Calculated properties

W3ZrTi2N6 (No. 123); r²SCAN; E_f: -0.86 eV per atom
fcc Ca, uniaxially strained by +3% along [111], zero transverse strain; r²SCAN; electronic density of states near the Fermi level (within about 0.2 eV): 1.163 states/eV per atom; avg. Fermi velocity vF: 4.646 10⁵ m/s; orientationally averaged unscreened plasma frequency: 4.703 eV; intraband plasma frequency ωp (E ∥ ab): 4.777 eV; Drude plasma frequency for light polarized along c: 4.550 eV; product of resistivity and electron mean free path, averaged over directions: 12.90 10⁻¹⁶ Ω m²
ZnNbCu4 (No. 216); GGA-PBEsol; Voigt-Reuss-Hill Poisson ratio ν_VRH: 0.336; polycrystalline longitudinal elastic wave velocity vl: 5.303 km/s; polycrystalline transverse sound velocity: 2.635 km/s; elastic-constant Debye temperature TD: 376.1 K
Li2MgZnN2 (No. 160), strained +3% in shear between [11-20] and [1-100]; r²SCAN+D4; low-frequency dielectric constant: 11.8